Relaxed structures from a DFT study of these cases:
- H2 adsorbed on Cu2O(100) with 5.6 bridging OH per nm² (a model of copper's native oxide), carrying the product of O-H* + MoOF4 → O-MoOF3* + HF
- the reaction MoOF3* + H2 → MoHOF2* + HF on Cu2O(100) with 5.6 bridging OH per nm² (a model of copper's native oxide), carrying the product of O-H* + MoOF4 → O-MoOF3* + HF
- the reaction MoOF3* + H2 → MoHF3(OH)* on Cu2O(100) with 5.6 bridging OH per nm² (a model of copper's native oxide), carrying the product of O-H* + MoOF4 → O-MoOF3* + HF

They can include metastable forms and reference structures, such as a clean host or a free molecule. Learned potentials proposed many of the starting structures, and made any amorphous part.

A slab (Cu64F3H17MoO41), relaxed in r2SCAN+rVV10 with the first 56 atoms held:
126
Lattice="11.9648 0 0 0 11.9648 0 0 0 27.5" pbc="T T F"
H 2.984 0.804 6.008
H 8.967 0.816 6.012
H 5.975 3.802 6.002
H 11.955 3.81 6.005
H 2.991 6.791 6.003
H 8.97 6.787 6
H -0.001 9.783 6.015
H 5.982 9.79 6.003
O 5.976 2.989 6.521
O 11.957 2.994 6.521
O 2.989 5.976 6.522
O 8.971 5.975 6.521
O 5.98 8.975 6.521
O 11.962 8.967 6.53
O 2.984 11.954 6.526
O 8.966 11.963 6.525
Cu 1.565 0.014 7.71
Cu 4.402 0.014 7.711
Cu 7.549 0.019 7.712
Cu 10.384 0.017 7.71
Cu 1.411 3.013 7.706
Cu 4.558 3.011 7.706
Cu 7.394 3.013 7.707
Cu 10.54 3.014 7.707
Cu 1.57 6.001 7.706
Cu 4.406 5.999 7.708
Cu 7.552 5.999 7.706
Cu 10.388 6.001 7.708
Cu 1.416 8.988 7.714
Cu 4.563 8.997 7.706
Cu 7.397 8.995 7.708
Cu 10.542 8.988 7.713
O 5.975 0.001 8.656
O 2.984 2.988 8.651
O 8.967 2.99 8.653
O 5.98 5.982 8.652
O 11.962 5.983 8.652
O 2.992 8.972 8.655
O 8.968 8.971 8.656
O 11.957 11.963 8.655
Cu 2.983 1.487 9.714
Cu 5.978 1.505 9.71
Cu 8.969 1.488 9.714
Cu 11.958 1.503 9.708
Cu 2.985 4.491 9.708
Cu 5.98 4.481 9.716
Cu 8.97 4.493 9.71
Cu 11.96 4.482 9.714
Cu 2.989 7.469 9.715
Cu 5.978 7.486 9.708
Cu 8.969 7.469 9.718
Cu 11.961 7.485 9.71
Cu 2.986 10.476 9.71
Cu 5.977 10.464 9.718
Cu 8.969 10.476 9.71
Cu 11.958 10.46 9.715
O 5.943 2.991 10.789
O 11.948 2.99 10.787
O 2.979 5.977 10.789
O 8.982 5.978 10.79
O 5.942 8.97 10.788
O 11.949 8.97 10.791
O 3.002 11.962 10.79
O 9.034 11.962 10.786
Cu 4.52 11.96 11.832
Cu 1.46 2.969 11.878
Cu 4.439 2.977 11.856
Cu 7.435 2.982 11.865
Cu 10.45 3.007 11.853
Cu 1.492 5.977 11.869
Cu 4.47 5.976 11.868
Cu 7.485 5.977 11.853
Cu 10.468 5.977 11.871
Cu 10.45 8.947 11.855
Cu 1.461 8.986 11.881
Cu 4.439 8.977 11.856
Cu 7.433 8.971 11.864
Cu 1.536 11.958 11.893
Cu 7.544 11.96 11.855
Cu 10.52 11.959 11.875
O 2.95 2.959 12.943
O 8.946 2.989 12.909
O 5.986 5.977 12.91
O 11.962 5.978 12.937
O 2.952 8.995 12.945
O 8.944 8.963 12.909
O 6.033 11.96 12.883
O 0.047 11.958 12.958
Cu 9.166 1.418 13.846
Cu 5.821 1.575 13.802
Cu 5.821 10.38 13.802
Cu 9.165 10.534 13.847
Cu 3.095 1.419 13.933
Cu 11.937 1.553 13.916
Cu 5.911 4.416 13.867
Cu 11.94 4.426 13.91
Cu 2.931 4.529 13.887
Cu 8.947 4.542 13.884
Cu 2.932 7.424 13.888
Cu 8.946 7.41 13.884
Cu 5.909 7.537 13.868
Cu 11.941 7.528 13.912
Cu 11.937 10.399 13.918
Cu 3.096 10.535 13.933
O 5.698 2.988 14.984
O 2.816 5.976 15.012
O 9.028 5.976 15.039
O 5.694 8.966 14.983
O 9.273 11.958 15.006
O 0.015 2.991 15.057
O 0.017 8.962 15.06
O 3.18 11.96 15.088
H 6.444 2.824 15.592
H 6.439 9.129 15.593
H 4.002 11.961 15.602
H 11.241 2.992 15.678
H 3.515 5.976 15.677
H 8.301 5.976 15.672
H 11.243 8.961 15.682
F 7.882 1.934 16.156
F 7.879 10.02 16.157
F 6.102 11.961 16.293
Mo 8.024 11.959 16.459
H 5.505 5.539 16.744
H 5.498 6.281 16.821
O 8.744 11.959 17.957

A slab (Cu64F3H17MoO41), relaxed in r2SCAN+rVV10 with the first 56 atoms held:
126
Lattice="11.9648 0 0 0 11.9648 0 0 0 27.5" pbc="T T F"
H 2.984 0.804 6.008
H 8.967 0.816 6.012
H 5.975 3.802 6.002
H 11.955 3.81 6.005
H 2.991 6.791 6.003
H 8.97 6.787 6
H -0.001 9.783 6.015
H 5.982 9.79 6.003
O 5.976 2.989 6.521
O 11.957 2.994 6.521
O 2.989 5.976 6.522
O 8.971 5.975 6.521
O 5.98 8.975 6.521
O 11.962 8.967 6.53
O 2.984 11.954 6.526
O 8.966 11.963 6.525
Cu 1.565 0.014 7.71
Cu 4.402 0.014 7.711
Cu 7.549 0.019 7.712
Cu 10.384 0.017 7.71
Cu 1.411 3.013 7.706
Cu 4.558 3.011 7.706
Cu 7.394 3.013 7.707
Cu 10.54 3.014 7.707
Cu 1.57 6.001 7.706
Cu 4.406 5.999 7.708
Cu 7.552 5.999 7.706
Cu 10.388 6.001 7.708
Cu 1.416 8.988 7.714
Cu 4.563 8.997 7.706
Cu 7.397 8.995 7.708
Cu 10.542 8.988 7.713
O 5.975 0.001 8.656
O 2.984 2.988 8.651
O 8.967 2.99 8.653
O 5.98 5.982 8.652
O 11.962 5.983 8.652
O 2.992 8.972 8.655
O 8.968 8.971 8.656
O 11.957 11.963 8.655
Cu 2.983 1.487 9.714
Cu 5.978 1.505 9.71
Cu 8.969 1.488 9.714
Cu 11.958 1.503 9.708
Cu 2.985 4.491 9.708
Cu 5.98 4.481 9.716
Cu 8.97 4.493 9.71
Cu 11.96 4.482 9.714
Cu 2.989 7.469 9.715
Cu 5.978 7.486 9.708
Cu 8.969 7.469 9.718
Cu 11.961 7.485 9.71
Cu 2.986 10.476 9.71
Cu 5.977 10.464 9.718
Cu 8.969 10.476 9.71
Cu 11.958 10.46 9.715
O 5.946 2.992 10.789
O 11.949 2.99 10.787
O 2.981 5.977 10.789
O 8.977 5.978 10.79
O 5.947 8.969 10.788
O 11.946 8.97 10.791
O 3.003 11.962 10.79
O 9.032 11.962 10.787
Cu 4.441 8.975 11.85
Cu 4.52 11.961 11.834
Cu 1.463 2.97 11.874
Cu 4.44 2.978 11.851
Cu 7.437 2.98 11.866
Cu 10.451 3.003 11.854
Cu 1.491 5.973 11.867
Cu 4.469 5.974 11.872
Cu 7.485 5.975 11.86
Cu 10.466 5.974 11.867
Cu 1.461 8.984 11.875
Cu 7.436 8.975 11.866
Cu 10.448 8.951 11.856
Cu 1.537 11.962 11.894
Cu 7.544 11.96 11.858
Cu 10.518 11.962 11.877
O 2.953 2.96 12.938
O 8.947 2.985 12.911
O 5.985 5.976 12.917
O 11.959 5.972 12.934
O 2.954 8.989 12.935
O 8.944 8.969 12.914
O 6.033 11.96 12.887
O 0.046 0 12.958
Cu 5.813 1.576 13.802
Cu 5.812 10.378 13.801
Cu 3.086 1.41 13.918
Cu 9.17 1.416 13.851
Cu 11.945 1.557 13.923
Cu 5.893 4.426 13.885
Cu 11.946 4.422 13.913
Cu 2.908 4.538 13.874
Cu 8.977 4.54 13.88
Cu 2.911 7.425 13.888
Cu 8.976 7.412 13.882
Cu 5.888 7.527 13.884
Cu 11.943 7.526 13.906
Cu 11.942 10.404 13.916
Cu 3.087 10.527 13.928
Cu 9.168 10.538 13.854
O 5.682 2.987 14.987
O 2.765 5.979 15.011
O 9.073 5.976 15.032
O 5.667 8.966 14.981
O 9.275 11.96 15.015
O 0.025 2.992 15.07
O 0.029 8.962 15.052
O 3.161 11.953 15.08
H 6.429 2.828 15.595
H 6.404 9.123 15.601
H 3.98 11.956 15.599
H 11.243 2.992 15.681
H 3.44 5.969 15.7
H 8.35 5.975 15.671
H 11.264 8.962 15.682
F 7.876 1.941 16.148
F 7.858 10.03 16.149
F 6.089 0.012 16.28
H 3.401 3.029 16.419
Mo 8.011 0.001 16.456
H 2.675 3.082 16.587
O 8.719 -0.001 17.96

A slab (Cu64F2H16MoO41), relaxed in r2SCAN+rVV10 with the first 56 atoms held:
124
Lattice="11.9648 0 0 0 11.9648 0 0 0 27.5" pbc="T T F"
H 2.984 0.804 6.008
H 8.967 0.816 6.012
H 5.975 3.802 6.002
H 11.955 3.81 6.005
H 2.991 6.791 6.003
H 8.97 6.787 6
H -0.001 9.783 6.015
H 5.982 9.79 6.003
O 5.976 2.989 6.521
O 11.957 2.994 6.521
O 2.989 5.976 6.522
O 8.971 5.975 6.521
O 5.98 8.975 6.521
O 11.962 8.967 6.53
O 2.984 11.954 6.526
O 8.966 11.963 6.525
Cu 1.565 0.014 7.71
Cu 4.402 0.014 7.711
Cu 7.549 0.019 7.712
Cu 10.384 0.017 7.71
Cu 1.411 3.013 7.706
Cu 4.558 3.011 7.706
Cu 7.394 3.013 7.707
Cu 10.54 3.014 7.707
Cu 1.57 6.001 7.706
Cu 4.406 5.999 7.708
Cu 7.552 5.999 7.706
Cu 10.388 6.001 7.708
Cu 1.416 8.988 7.714
Cu 4.563 8.997 7.706
Cu 7.397 8.995 7.708
Cu 10.542 8.988 7.713
O 5.975 0.001 8.656
O 2.984 2.988 8.651
O 8.967 2.99 8.653
O 5.98 5.982 8.652
O 11.962 5.983 8.652
O 2.992 8.972 8.655
O 8.968 8.971 8.656
O 11.957 11.963 8.655
Cu 2.983 1.487 9.714
Cu 5.978 1.505 9.71
Cu 8.969 1.488 9.714
Cu 11.958 1.503 9.708
Cu 2.985 4.491 9.708
Cu 5.98 4.481 9.716
Cu 8.97 4.493 9.71
Cu 11.96 4.482 9.714
Cu 2.989 7.469 9.715
Cu 5.978 7.486 9.708
Cu 8.969 7.469 9.718
Cu 11.961 7.485 9.71
Cu 2.986 10.476 9.71
Cu 5.977 10.464 9.718
Cu 8.969 10.476 9.71
Cu 11.958 10.46 9.715
O 5.957 2.991 10.79
O 11.947 2.99 10.787
O 2.99 5.977 10.791
O 8.967 5.978 10.791
O 5.958 8.97 10.789
O 11.946 8.97 10.791
O 3.008 11.962 10.786
O 9.008 11.962 10.789
Cu 4.514 11.96 11.842
Cu 1.467 2.988 11.868
Cu 4.458 2.988 11.857
Cu 7.445 2.971 11.867
Cu 10.448 2.999 11.852
Cu 1.496 5.976 11.866
Cu 4.477 5.977 11.877
Cu 7.48 5.977 11.87
Cu 10.459 5.976 11.863
Cu 1.467 8.966 11.87
Cu 4.459 8.966 11.856
Cu 7.444 8.982 11.869
Cu 10.446 8.955 11.857
Cu 1.531 11.959 11.871
Cu 7.518 11.96 11.861
Cu 10.508 11.959 11.862
O 2.963 2.996 12.928
O 8.948 2.97 12.917
O 5.985 5.979 12.934
O 11.957 5.977 12.924
O 2.964 8.957 12.928
O 8.946 8.983 12.921
O 0.044 11.959 12.935
O 6.013 11.959 12.906
Cu 9.228 1.4 13.846
Cu 5.794 10.396 13.848
Cu 9.226 10.553 13.85
Cu 2.997 1.439 13.895
Cu 5.802 1.557 13.851
Cu 11.96 1.554 13.899
Cu 5.904 4.42 13.896
Cu 11.947 4.427 13.901
Cu 2.931 4.55 13.899
Cu 8.977 4.533 13.875
Cu 2.931 7.403 13.899
Cu 8.977 7.42 13.879
Cu 5.894 7.537 13.896
Cu 11.955 7.527 13.902
Cu 0.001 10.399 13.9
Cu 2.997 10.516 13.894
O 0.044 2.99 15.047
O 5.711 2.986 15.012
O 9.082 5.975 15.018
O 0.059 8.962 15.047
O 5.696 8.97 15.013
O 2.947 11.959 15.031
O 9.41 11.96 15.019
O 2.806 5.977 15.051
H 6.485 2.836 15.589
H 6.467 9.12 15.593
H 3.694 11.959 15.644
H 11.272 2.982 15.669
H 3.507 5.976 15.713
H 8.371 5.973 15.669
H 11.292 8.969 15.677
H 6.331 0.01 16.1
F 7.967 1.953 16.072
F 7.947 10.02 16.077
Mo 8.044 0.003 16.398
O 8.407 0.002 18.023

A slab (Cu64F2H16MoO41), relaxed in r2SCAN+rVV10 with the first 56 atoms held:
124
Lattice="11.9648 0 0 0 11.9648 0 0 0 27.5" pbc="T T F"
H 2.984 0.804 6.008
H 8.967 0.816 6.012
H 5.975 3.802 6.002
H 11.955 3.81 6.005
H 2.991 6.791 6.003
H 8.97 6.787 6
H -0.001 9.783 6.015
H 5.982 9.79 6.003
O 5.976 2.989 6.521
O 11.957 2.994 6.521
O 2.989 5.976 6.522
O 8.971 5.975 6.521
O 5.98 8.975 6.521
O 11.962 8.967 6.53
O 2.984 11.954 6.526
O 8.966 11.963 6.525
Cu 1.565 0.014 7.71
Cu 4.402 0.014 7.711
Cu 7.549 0.019 7.712
Cu 10.384 0.017 7.71
Cu 1.411 3.013 7.706
Cu 4.558 3.011 7.706
Cu 7.394 3.013 7.707
Cu 10.54 3.014 7.707
Cu 1.57 6.001 7.706
Cu 4.406 5.999 7.708
Cu 7.552 5.999 7.706
Cu 10.388 6.001 7.708
Cu 1.416 8.988 7.714
Cu 4.563 8.997 7.706
Cu 7.397 8.995 7.708
Cu 10.542 8.988 7.713
O 5.975 0.001 8.656
O 2.984 2.988 8.651
O 8.967 2.99 8.653
O 5.98 5.982 8.652
O 11.962 5.983 8.652
O 2.992 8.972 8.655
O 8.968 8.971 8.656
O 11.957 11.963 8.655
Cu 2.983 1.487 9.714
Cu 5.978 1.505 9.71
Cu 8.969 1.488 9.714
Cu 11.958 1.503 9.708
Cu 2.985 4.491 9.708
Cu 5.98 4.481 9.716
Cu 8.97 4.493 9.71
Cu 11.96 4.482 9.714
Cu 2.989 7.469 9.715
Cu 5.978 7.486 9.708
Cu 8.969 7.469 9.718
Cu 11.961 7.485 9.71
Cu 2.986 10.476 9.71
Cu 5.977 10.464 9.718
Cu 8.969 10.476 9.71
Cu 11.958 10.46 9.715
O 5.971 2.991 10.791
O 11.957 2.989 10.788
O 2.967 5.977 10.796
O 8.992 5.976 10.797
O 0.051 8.97 10.787
O 5.988 8.972 10.786
O 2.973 11.963 10.789
O 8.93 11.962 10.783
Cu 7.43 0.009 11.843
Cu 7.5 8.911 11.827
Cu 1.472 0.005 11.851
Cu 4.456 0.006 11.869
Cu 1.477 2.995 11.87
Cu 4.477 3.001 11.863
Cu 7.462 3.027 11.864
Cu 10.467 3.007 11.864
Cu 1.49 5.958 11.902
Cu 4.465 5.998 11.87
Cu 7.493 5.983 11.867
Cu 10.478 5.961 11.887
Cu 10.527 8.922 11.857
Cu 1.549 8.963 11.854
Cu 4.511 8.975 11.872
Cu 10.42 11.947 11.851
O 5.95 0.035 12.931
O 2.978 3.012 12.928
O 8.963 3.032 12.922
O 5.983 6.012 12.919
O 9.007 8.872 12.879
O 3.029 8.969 12.944
O 11.922 11.948 12.895
O 11.958 5.937 12.979
Cu 8.793 10.482 13.73
Cu 8.896 1.427 13.809
Cu 0.189 10.393 13.833
Cu 2.984 1.452 13.888
Cu 11.961 1.525 13.881
Cu 5.988 1.61 13.872
Cu 5.969 4.458 13.891
Cu 3.025 4.56 13.908
Cu 9.028 4.563 13.926
Cu 3.007 7.403 13.901
Cu 9.01 7.359 13.913
Cu 0.144 7.508 13.914
Cu 6.06 7.552 13.918
Cu 5.995 10.429 13.88
Cu 3.029 10.542 13.891
Cu 11.932 4.38 13.952
O 8.735 11.912 14.856
O 3.095 0.022 15.036
O 6.07 3.03 15.05
O 0.432 8.976 14.971
O 5.995 9.002 15.034
O 0.078 2.922 15.062
O 2.961 5.981 15.073
O 9.144 5.968 15.11
H 2.362 0.003 15.664
H 11.337 2.805 15.715
H 5.323 2.995 15.66
H 3.717 6.013 15.671
H 8.421 5.961 15.748
H 6.724 9.135 15.664
H 11.803 9.108 15.727
F 10.219 1.214 16.587
F 8.002 10.122 16.646
Mo 9.419 11.433 16.566
O 10.765 10.436 16.756
H 8.78 11.906 18.078

A slab (Cu64F3H17MoO41), relaxed in r2SCAN+rVV10 with the first 56 atoms held:
126
Lattice="11.9648 0 0 0 11.9648 0 0 0 27.5" pbc="T T F"
H 2.984 0.804 6.008
H 8.967 0.816 6.012
H 5.975 3.802 6.002
H 11.955 3.81 6.005
H 2.991 6.791 6.003
H 8.97 6.787 6
H -0.001 9.783 6.015
H 5.982 9.79 6.003
O 5.976 2.989 6.521
O 11.957 2.994 6.521
O 2.989 5.976 6.522
O 8.971 5.975 6.521
O 5.98 8.975 6.521
O 11.962 8.967 6.53
O 2.984 11.954 6.526
O 8.966 11.963 6.525
Cu 1.565 0.014 7.71
Cu 4.402 0.014 7.711
Cu 7.549 0.019 7.712
Cu 10.384 0.017 7.71
Cu 1.411 3.013 7.706
Cu 4.558 3.011 7.706
Cu 7.394 3.013 7.707
Cu 10.54 3.014 7.707
Cu 1.57 6.001 7.706
Cu 4.406 5.999 7.708
Cu 7.552 5.999 7.706
Cu 10.388 6.001 7.708
Cu 1.416 8.988 7.714
Cu 4.563 8.997 7.706
Cu 7.397 8.995 7.708
Cu 10.542 8.988 7.713
O 5.975 0.001 8.656
O 2.984 2.988 8.651
O 8.967 2.99 8.653
O 5.98 5.982 8.652
O 11.962 5.983 8.652
O 2.992 8.972 8.655
O 8.968 8.971 8.656
O 11.957 11.963 8.655
Cu 2.983 1.487 9.714
Cu 5.978 1.505 9.71
Cu 8.969 1.488 9.714
Cu 11.958 1.503 9.708
Cu 2.985 4.491 9.708
Cu 5.98 4.481 9.716
Cu 8.97 4.493 9.71
Cu 11.96 4.482 9.714
Cu 2.989 7.469 9.715
Cu 5.978 7.486 9.708
Cu 8.969 7.469 9.718
Cu 11.961 7.485 9.71
Cu 2.986 10.476 9.71
Cu 5.977 10.464 9.718
Cu 8.969 10.476 9.71
Cu 11.958 10.46 9.715
O 5.944 2.991 10.789
O 11.946 2.99 10.787
O 2.981 5.977 10.789
O 8.981 5.978 10.789
O 5.943 8.969 10.788
O 11.947 8.97 10.791
O 3.006 11.962 10.79
O 9.032 11.962 10.787
Cu 4.523 11.959 11.834
Cu 1.459 2.97 11.875
Cu 4.438 2.978 11.852
Cu 7.435 2.977 11.867
Cu 10.448 3.001 11.853
Cu 1.492 5.976 11.868
Cu 4.472 5.976 11.868
Cu 7.488 5.976 11.858
Cu 10.468 5.976 11.868
Cu 1.46 8.982 11.879
Cu 4.438 8.975 11.853
Cu 7.434 8.976 11.866
Cu 10.447 8.952 11.856
Cu 1.539 11.958 11.892
Cu 7.543 11.959 11.857
Cu 10.518 11.958 11.875
O 2.949 2.962 12.939
O 8.944 2.98 12.912
O 5.988 5.976 12.912
O 11.961 5.977 12.935
O 2.951 8.988 12.942
O 8.942 8.97 12.912
O 6.035 11.958 12.888
O 0.047 11.957 12.955
Cu 5.81 1.577 13.8
Cu 5.811 10.376 13.801
Cu 3.086 1.42 13.926
Cu 9.175 1.411 13.852
Cu 11.94 1.551 13.915
Cu 5.887 4.426 13.881
Cu 11.942 4.424 13.909
Cu 2.919 4.531 13.887
Cu 8.973 4.538 13.878
Cu 2.92 7.419 13.889
Cu 8.972 7.413 13.878
Cu 5.888 7.526 13.881
Cu 11.941 7.528 13.91
Cu 11.94 10.399 13.917
Cu 3.087 10.532 13.927
Cu 9.174 10.539 13.853
O 5.663 2.989 14.98
O 2.794 5.974 15.019
O 9.069 5.975 15.027
O 5.664 8.963 14.981
O 9.284 11.958 15.02
O 0.025 2.989 15.056
O 0.025 8.962 15.059
O 3.168 11.958 15.08
H 6.401 2.832 15.599
H 6.402 9.119 15.6
H 3.991 11.959 15.594
H 11.256 2.989 15.682
H 3.484 5.974 15.692
H 8.346 5.975 15.666
H 11.255 8.962 15.685
F 7.862 1.931 16.138
F 7.862 10.021 16.141
F 6.085 11.959 16.254
Mo 8.006 11.958 16.45
O 8.699 11.96 17.96
H 0.531 0.786 22.38
H 0.101 0.367 22.815

A slab (Cu64F3H17MoO41), relaxed in r2SCAN+rVV10 with the first 56 atoms held:
126
Lattice="11.9648 0 0 0 11.9648 0 0 0 27.5" pbc="T T F"
H 2.984 0.804 6.008
H 8.967 0.816 6.012
H 5.975 3.802 6.002
H 11.955 3.81 6.005
H 2.991 6.791 6.003
H 8.97 6.787 6
H -0.001 9.783 6.015
H 5.982 9.79 6.003
O 5.976 2.989 6.521
O 11.957 2.994 6.521
O 2.989 5.976 6.522
O 8.971 5.975 6.521
O 5.98 8.975 6.521
O 11.962 8.967 6.53
O 2.984 11.954 6.526
O 8.966 11.963 6.525
Cu 1.565 0.014 7.71
Cu 4.402 0.014 7.711
Cu 7.549 0.019 7.712
Cu 10.384 0.017 7.71
Cu 1.411 3.013 7.706
Cu 4.558 3.011 7.706
Cu 7.394 3.013 7.707
Cu 10.54 3.014 7.707
Cu 1.57 6.001 7.706
Cu 4.406 5.999 7.708
Cu 7.552 5.999 7.706
Cu 10.388 6.001 7.708
Cu 1.416 8.988 7.714
Cu 4.563 8.997 7.706
Cu 7.397 8.995 7.708
Cu 10.542 8.988 7.713
O 5.975 0.001 8.656
O 2.984 2.988 8.651
O 8.967 2.99 8.653
O 5.98 5.982 8.652
O 11.962 5.983 8.652
O 2.992 8.972 8.655
O 8.968 8.971 8.656
O 11.957 11.963 8.655
Cu 2.983 1.487 9.714
Cu 5.978 1.505 9.71
Cu 8.969 1.488 9.714
Cu 11.958 1.503 9.708
Cu 2.985 4.491 9.708
Cu 5.98 4.481 9.716
Cu 8.97 4.493 9.71
Cu 11.96 4.482 9.714
Cu 2.989 7.469 9.715
Cu 5.978 7.486 9.708
Cu 8.969 7.469 9.718
Cu 11.961 7.485 9.71
Cu 2.986 10.476 9.71
Cu 5.977 10.464 9.718
Cu 8.969 10.476 9.71
Cu 11.958 10.46 9.715
O 5.946 2.991 10.79
O 11.948 2.99 10.787
O 2.986 5.977 10.789
O 8.975 5.978 10.789
O 5.945 8.969 10.789
O 11.948 8.97 10.791
O 3.007 11.962 10.79
O 9.026 11.962 10.787
Cu 4.521 11.959 11.838
Cu 1.461 2.97 11.875
Cu 4.441 2.976 11.854
Cu 7.436 2.977 11.868
Cu 10.45 3.001 11.854
Cu 1.495 5.976 11.865
Cu 4.474 5.976 11.871
Cu 7.486 5.976 11.862
Cu 10.464 5.976 11.865
Cu 1.463 8.983 11.878
Cu 4.441 8.977 11.854
Cu 7.435 8.976 11.867
Cu 10.45 8.952 11.857
Cu 1.536 11.958 11.888
Cu 7.539 11.959 11.86
Cu 10.515 11.959 11.87
O 2.952 2.96 12.94
O 8.946 2.982 12.912
O 5.988 5.976 12.919
O 11.96 5.976 12.926
O 2.954 8.99 12.942
O 8.944 8.969 12.913
O 0.044 11.957 12.949
O 6.031 11.958 12.893
Cu 9.186 1.413 13.849
Cu 5.806 1.575 13.806
Cu 5.807 10.377 13.807
Cu 3.071 1.418 13.93
Cu 11.948 1.559 13.902
Cu 5.888 4.424 13.885
Cu 11.951 4.43 13.907
Cu 2.925 4.53 13.887
Cu 8.976 4.539 13.879
Cu 2.926 7.42 13.888
Cu 8.975 7.412 13.88
Cu 5.888 7.528 13.885
Cu 11.951 7.523 13.908
Cu 11.948 10.391 13.903
Cu 3.072 10.533 13.93
Cu 9.185 10.538 13.85
O 0.049 2.994 15.049
O 5.665 2.987 14.987
O 2.804 5.975 15.018
O 9.073 5.975 15.029
O 5.666 8.965 14.987
O 9.296 11.958 15.016
O 0.05 8.957 15.052
O 3.137 11.958 15.09
H 6.404 2.83 15.603
H 6.405 9.121 15.604
H 3.958 11.959 15.606
H 11.291 2.989 15.688
H 3.497 5.974 15.689
H 8.351 5.975 15.669
H 11.291 8.962 15.69
F 7.873 1.93 16.137
F 7.874 10.022 16.138
F 6.102 11.958 16.275
Mo 8.024 11.958 16.45
H 0.628 11.957 16.457
H 11.866 11.96 16.628
O 8.737 11.959 17.952

A slab (Cu64F3H15MoO41), relaxed in r2SCAN+rVV10 with the first 56 atoms held:
124
Lattice="11.9648 0 0 0 11.9648 0 0 0 27.5" pbc="T T F"
H 2.984 0.804 6.008
H 8.967 0.816 6.012
H 5.975 3.802 6.002
H 11.955 3.81 6.005
H 2.991 6.791 6.003
H 8.97 6.787 6
H -0.001 9.783 6.015
H 5.982 9.79 6.003
O 5.976 2.989 6.521
O 11.957 2.994 6.521
O 2.989 5.976 6.522
O 8.971 5.975 6.521
O 5.98 8.975 6.521
O 11.962 8.967 6.53
O 2.984 11.954 6.526
O 8.966 11.963 6.525
Cu 1.565 0.014 7.71
Cu 4.402 0.014 7.711
Cu 7.549 0.019 7.712
Cu 10.384 0.017 7.71
Cu 1.411 3.013 7.706
Cu 4.558 3.011 7.706
Cu 7.394 3.013 7.707
Cu 10.54 3.014 7.707
Cu 1.57 6.001 7.706
Cu 4.406 5.999 7.708
Cu 7.552 5.999 7.706
Cu 10.388 6.001 7.708
Cu 1.416 8.988 7.714
Cu 4.563 8.997 7.706
Cu 7.397 8.995 7.708
Cu 10.542 8.988 7.713
O 5.975 0.001 8.656
O 2.984 2.988 8.651
O 8.967 2.99 8.653
O 5.98 5.982 8.652
O 11.962 5.983 8.652
O 2.992 8.972 8.655
O 8.968 8.971 8.656
O 11.957 11.963 8.655
Cu 2.983 1.487 9.714
Cu 5.978 1.505 9.71
Cu 8.969 1.488 9.714
Cu 11.958 1.503 9.708
Cu 2.985 4.491 9.708
Cu 5.98 4.481 9.716
Cu 8.97 4.493 9.71
Cu 11.96 4.482 9.714
Cu 2.989 7.469 9.715
Cu 5.978 7.486 9.708
Cu 8.969 7.469 9.718
Cu 11.961 7.485 9.71
Cu 2.986 10.476 9.71
Cu 5.977 10.464 9.718
Cu 8.969 10.476 9.71
Cu 11.958 10.46 9.715
O 5.943 2.992 10.789
O 11.947 2.99 10.787
O 2.982 5.977 10.79
O 8.979 5.978 10.789
O 5.943 8.969 10.788
O 11.947 8.97 10.791
O 3.004 11.962 10.79
O 9.033 11.962 10.787
Cu 4.522 11.959 11.833
Cu 1.46 2.97 11.876
Cu 4.437 2.978 11.852
Cu 7.435 2.977 11.865
Cu 10.449 3.001 11.853
Cu 1.493 5.976 11.868
Cu 4.472 5.976 11.87
Cu 7.487 5.976 11.859
Cu 10.467 5.976 11.867
Cu 1.46 8.982 11.879
Cu 4.438 8.974 11.853
Cu 7.434 8.976 11.865
Cu 10.448 8.952 11.856
Cu 1.538 11.958 11.893
Cu 7.545 11.959 11.857
Cu 10.518 11.959 11.877
O 2.95 2.962 12.94
O 8.944 2.979 12.91
O 5.988 5.976 12.915
O 11.961 5.977 12.933
O 2.951 8.988 12.942
O 8.942 8.971 12.911
O 6.034 11.958 12.886
O 0.047 11.957 12.958
Cu 5.814 1.575 13.8
Cu 5.815 10.377 13.801
Cu 3.086 1.419 13.927
Cu 9.17 1.41 13.85
Cu 11.937 1.552 13.917
Cu 5.891 4.425 13.882
Cu 11.938 4.425 13.908
Cu 2.919 4.531 13.888
Cu 8.973 4.537 13.876
Cu 2.919 7.419 13.889
Cu 8.972 7.414 13.877
Cu 5.891 7.527 13.882
Cu 11.937 7.528 13.909
Cu 11.937 10.399 13.918
Cu 3.086 10.531 13.928
Cu 9.169 10.541 13.851
O 5.669 2.987 14.981
O 2.792 5.975 15.019
O 9.067 5.975 15.025
O 5.67 8.966 14.982
O 9.277 11.958 15.019
O 0.019 2.991 15.056
O 0.018 8.96 15.059
O 3.164 11.958 15.081
H 6.407 2.83 15.6
H 6.408 9.121 15.601
H 3.984 11.958 15.598
H 11.249 2.991 15.681
H 3.481 5.974 15.694
H 8.345 5.974 15.664
H 11.247 8.96 15.683
F 7.865 1.931 16.149
F 7.865 10.021 16.15
F 6.088 11.958 16.275
Mo 8.009 11.959 16.456
O 8.712 11.959 17.962
